Calculated properties

(100)-oriented tetragonal Ni₄Zn₃Ge surface [I4/mmm], film thickness 3.8 Å; HSE06 hybrid DFT (remark: doubtful); DOS near EF (about ±0.2 eV) 0.373 states/eV per atom
(100)-oriented orthorhombic TiAl₂ surface [Pmmn], film thickness 6.2 Å; r2SCAN meta-GGA; DOS near EF (about ±0.2 eV) 0.735 states/eV per atom
(100)-oriented monoclinic BaNi₃P₂ surface [C2/m], film thickness 13.2 Å; WC; DOS near EF (about ±0.2 eV) 0.726 states/eV per atom
hexagonal cobalt (Co) [P6/mmm]; optPBE-vdW; DOS near EF (about ±0.2 eV) 0.754 states/eV per atom; average Fermi velocity 3.419 10⁵ m/s; electron spin polarization in an energy window around EF -59.51 %; maximum spin magnetic moment on a single atom 1.663 Bohr magnetons; vs lab value: Co (P63/mmc): ordered moment = 1.72 μB (for Co, 0 K, neutron diffraction)
Ti2Ga3 [P4/m]; DFT-LDA; DOS near EF (about ±0.2 eV) 0.548 states/eV per atom
(110)-oriented cubic TaV₂Ru surface [F-43m], film thickness 6.5 Å; DFT-LDA; DOS near EF (about ±0.2 eV) 1.251 states/eV per atom
tetragonal chromium phosphide (CrP) [I4₁md]; r2SCAN meta-GGA; DOS near EF (about ±0.2 eV) 0.873 states/eV per atom; average Fermi velocity 2.507 10⁵ m/s
Y3ScAl4 [P4/mmm]; HSE06 hybrid DFT; DOS near EF (about ±0.2 eV) 0.271 states/eV per atom
tetragonal Fe₂AlSi [P4/mmm]; MGGAC; DOS near EF (about ±0.2 eV) 0.760 states/eV per atom; average Fermi velocity 2.846 10⁵ m/s
Co2PtNi2Al5 [P4/mmm], (110) surface, 8.0 Å film; r2SCAN+rVV10; DOS near EF (about ±0.2 eV) 0.502 states/eV per atom
cubic CuGaGe [F-43m]; HISS+SOC; DOS near EF (about ±0.2 eV) 0.261 states/eV per atom; average Fermi velocity 12.97 10⁵ m/s
Pd₆Sn₂Si, (10-10)-oriented film, slab thickness of about 12 Å, indexed in the ordered cell, Pd atoms nearest the surface replaced with Ni; DFT (PBEsol); DOS near EF (about ±0.2 eV) 0.364 states/eV per atom
(010)-oriented monoclinic Ag₅Te₂Se surface [C2/c], film thickness 13.4 Å; r2SCAN+D3(BJ)-ATM; DOS near EF (about ±0.2 eV) 0.436 states/eV per atom
TiPd4Al3 [R-3m], (11-20) surface, 4.3 Å film; DFT (PBEsol); DOS near EF (about ±0.2 eV) 0.737 states/eV per atom
TaPt8 [I4/mmm], (001) surface, 7.8 Å film; r2SCAN meta-GGA; DOS near EF (about ±0.2 eV) 1.005 states/eV per atom
MgAgBi [F-43m]; MVS; DOS near EF (about ±0.2 eV) 0.172 states/eV per atom; average Fermi velocity 7.756 10⁵ m/s